{"compound": "LiCuAg₂ZrSe₄", "space_group": "P-42m", "method": "WC", "remark": "doubtful: it includes the strain energy of another functional's geometry", "alloy formation enthalpy from the P-43m parent compounds LiAg₃ZrSe₄ and LiCu₃ZrSe₄ [meV atom⁻¹]": -19.20}
{"compound": "LiCu₂AgZrSe₄", "space_group": "P-42m", "method": "SCAN0", "remark": "doubtful: it includes the strain energy of another functional's geometry", "alloy formation enthalpy from the P-43m parent compounds LiAg₃ZrSe₄ and LiCu₃ZrSe₄ [meV atom⁻¹]": -10.34}